Calculated properties

With harmonic transition-state theory on optB88-vdW//rev-vdW-DF2, we obtain for the reaction AlH2(Me-amd)* → AlH(Me-amd)* + H* on Cu(111) (Me-amd: N,N'-dimethylacetamidinate) (remark: the same calculation in rev-vdW-DF2 missed its lab check on barriers; no saddle, as the path falls straight to the products; a reactant or product has no intact minimum) a log10 of the site-normalized backward rate constant in s⁻¹ at unit coverages, 300 °C of 9.5. With harmonic transition-state theory on rev-vdW-DF2, we obtain for the elementary step SiFI* + * → SiI* + F* on NbSi2(10-12) with Si termination (remark: this method missed its lab check on barriers; a pose with a barely broken bond is lower; the surface itself rearranges) a log10 of the site-normalized backward rate constant in s⁻¹ at unit coverages, 300 °C of 5.7. Calculations on the reaction SiI* → I* + Si* on Si-terminated IrSi(011) (axes b < a < c) with harmonic transition-state theory on rev-vdW-DF2 (remark: this method missed its lab check on barriers) yield a log10 of the site-normalized backward rate constant in s⁻¹ at unit coverages, 300 °C of 10.7. Calculations on the dissociation step H2(a) → 2 H(a) over Mo(110) with an adlayer of 1.7 (CH3)3CN per nm² (1.75 nm² of surface per periodic cell) with harmonic transition-state theory on rev-vdW-DF2 (remark: this method missed its lab check on clean surfaces' barriers) yield a log10 of the site-normalized backward rate constant in s⁻¹ at unit coverages, 300 °C of 3.8 and a log10 of the reactive uptake coefficient at 300 °C, excluding site blocking by the layer of 0.0. Calculations on SiH2I* dissociation to SiH2* and I* on C54-phase TiSi2(131) with mixed Si/Ti termination (indexed with a < b < c) with harmonic transition-state theory on rev-vdW-DF2 (remark: this method missed its lab check on barriers; no saddle was found on the path) yield a log10 of the site-normalized backward rate constant in s⁻¹ at unit coverages, 300 °C of 7.2. With harmonic transition-state theory on optB88-vdW//rev-vdW-DF2, we obtain for CN* ⟶ C* + N* on NiSi2(111) with Si termination (remark: the same calculation in rev-vdW-DF2 missed its lab check on barriers; the surface itself rearranges; a lower minimum than the products' lies just after the saddle; a much lower path may exist) a log10 of the site-normalized backward rate constant in s⁻¹ at unit coverages, 300 °C of 4.8. With harmonic transition-state theory on RPBE//rev-vdW-DF2, we obtain for the elementary step *SiIN(C(CH3)(NCH(CH3)2))(CH(CH3)2) → *iPr-amd + *SiI on δ-Ni2Si(100) (Ni-terminated, axes b < a < c) (iPr-amd: N,N'-diisopropylacetamidinate) (remark: a bond is so stretched that an adsorbate may be little more than its pieces; the surface itself rearranges; the barrier may be too low, as DFT didn't follow the whole path) a log10 of the site-normalized backward rate constant in s⁻¹ at unit coverages, 300 °C of 6.6. With harmonic transition-state theory on rev-vdW-DF2, we obtain for the reaction Si2H6* + Cl* → SiH3SiH2* + HCl* on Si-terminated CoSi2(111) (remark: this method missed its lab check on barriers; a bond is so stretched that an adsorbate may be little more than its pieces; DFT didn't follow the whole path) a log10 of the site-normalized backward rate constant in s⁻¹ at unit coverages, 300 °C of 2.6. Calculations on the reaction O3* → O2* + O* on Ru(0001) precovered with 1.3 (EtCp) per nm² (1.59 nm² cell) with harmonic transition-state theory on RPBE//rev-vdW-DF2 (remark: an adsorbed state may be short-lived; only a state on top of the layer, and a chemisorbed one may have been missed; no saddle, as the path falls straight to the products; may be too fast, as any rise to the separated fragments isn't counted; a reactant or product has no intact minimum; further bonds break past the saddle) yield a log10 of the site-normalized backward rate constant in s⁻¹ at unit coverages, 300 °C of -3.5. With harmonic transition-state theory on r2SCAN+rVV10//rev-vdW-DF2, we obtain for the HF* + O* -> OH* + F* step on the Co(0001) slab (remark: the same calculation in rev-vdW-DF2 missed its lab check on barriers) a log10 of the site-normalized backward rate constant in s⁻¹ at unit coverages, 300 °C of 4.6. Calculations on AlH(CH3)2(ads) + TiI4(ads) → AlH(CH3)2I(ads) + TiI3(ads) on Al-terminated γ-TiAl(110) with harmonic transition-state theory on r2SCAN+rVV10//rev-vdW-DF2 (remark: the same calculation in rev-vdW-DF2 missed its lab check on barriers; an adsorbate has partly split; the energy of spin polarization is rev-vdW-DF2's; close to its periodic image, so may depend on the cell's size; only an estimate, as no saddle converged; the slab's lower magnetic state isn't used) yield a log10 of the site-normalized backward rate constant in s⁻¹ at unit coverages, 300 °C of -0.1. Calculations on SiH3SiH2SiH2(a) → SiH2SiH2(a) + SiH3(a) on the (110) face of CsCl-prototype RuSi terminated by both Ru and Si with harmonic transition-state theory on RPBE//rev-vdW-DF2 (remark: a bond is so stretched that an adsorbate may be little more than its pieces; the saddle has no imaginary mode on a rigid slab; an earlier saddle may be higher; further bonds break past the saddle) yield a log10 of the site-normalized backward rate constant in s⁻¹ at unit coverages, 300 °C of 2.2.